* ordered Ta₀.₅Nb₀.₅C [P6̄m2], neutral missing Ta atom, supercell size: 36 atoms: PBE N(E) within ~0.4 eV of E_F 0.585 states/eV per atom
* Co₄Ni₃Si₄V [Pm], neutral Si antisite on the Ni site (site 3 of 3), supercell size: 24 atoms: r2SCAN N(E) within ~0.4 eV of E_F 0.717 states/eV per atom
* PdSi₂Ti [Pmn2₁], neutral Pd antisite on the Ti site, supercell size: 32 atoms: PBEsol N(E) within ~0.4 eV of E_F 0.427 states/eV per atom
* NbS₂Se₂W [P6̄m2], neutral interstitial S, supercell size: 24 atoms: GFN1-xTB (tight binding) (remark: doubtful: the cells may differ in a second way, such as a distortion that only some of them made, so their differences needn't come from the stated change) N(E) within ~0.4 eV of E_F 0.284 states/eV per atom
* C₂HfMo [P3̄m1], Na substitutional on Hf, site fraction 1/9: PBE N(E) within ~0.4 eV of E_F 0.389 states/eV per atom
* BCLa [I4mm], Lu substitutional on La, site fraction 1/8: r2SCAN N(E) within ~0.4 eV of E_F 0.192 states/eV per atom
* LaY [R3m], neutral interstitial C, supercell size: 24 atoms: r²SCAN+D3(BJ) N(E) within ~0.4 eV of E_F 1.388 states/eV per atom
* TaTe₄W [Pmn2₁]: PBEsol N(E) within ~0.4 eV of E_F 0.370 states/eV per atom
* cupric oxide (CuO) [P4₂/mmc], P substitutional on O, site fraction 1/16: PBEsol N(E) within ~0.4 eV of E_F 0.509 states/eV per atom
* ruthenium(IV) oxide (RuO₂) [Pa3̄]: AM05 N(E) within ~0.4 eV of E_F 0.484 states/eV per atom
* CMoV [I4̄m2]: PBE N(E) within ~0.4 eV of E_F 0.733 states/eV per atom
* CoNiSi2As2 [R3m]: r²SCAN+rVV10 N(E) within ~0.4 eV of E_F 0.427 states/eV per atom
* gamma-TiAl [P4/mmm], Zr substituting for Ti, 12.5% Zr: PBEsol N(E) within ~0.4 eV of E_F 0.860 states/eV per atom
* AsGaInN [R3m]: PBEsol (remark: doubtful) N(E) within ~0.4 eV of E_F 0.094 states/eV per atom
* Al₂Ga₂PSb₃ [R3m], neutral P antisite on the Ga site (next to 3 P and 1 Sb), supercell size: 32 atoms: LDA N(E) within ~0.4 eV of E_F 0.082 states/eV per atom
* Ag₃Li₂Mg [P3̄m1]: PBEsol N(E) within ~0.4 eV of E_F 0.316 states/eV per atom
* B2 AlIr [Pm3̄m], neutral interstitial B, supercell size: 32 atoms: PBE (remark: doubtful) N(E) within ~0.4 eV of E_F 0.333 states/eV per atom
* Na2SnBi5 [I4/mmm]: r2SCAN N(E) within ~0.4 eV of E_F 0.509 states/eV per atom
* Al₃Cu [P4/mmm], Sn substitutional on Al (next to 12 Al), site fraction 1/24: PBEsol+D3(BJ) N(E) within ~0.4 eV of E_F 0.336 states/eV per atom
* Nb2CN [Pmmn], neutral N vacancy, 32-atom cell: r2SCAN N(E) within ~0.4 eV of E_F 0.382 states/eV per atom
* ordered W₀.₅Mo₀.₅Te₂ [P2₁/m], Cl substitutional on Te (site 3 of 4), site fraction 1/16: PBE N(E) within ~0.4 eV of E_F 0.342 states/eV per atom
* ZrTi3Si8 [Cm], neutral Si-on-Ti antisite (site 1 of 2), 24-atom cell: PBEsol N(E) within ~0.4 eV of E_F 0.307 states/eV per atom
* ordered NbS₀.₅Se₁.₅ [P3m1], neutral missing Nb atom (next to 6 Se), supercell size: 24 atoms: r²SCAN+rVV10 N(E) within ~0.4 eV of E_F 0.537 states/eV per atom
* Hf₃P₂ [Pnma]: PBEsol N(E) within ~0.4 eV of E_F 0.442 states/eV per atom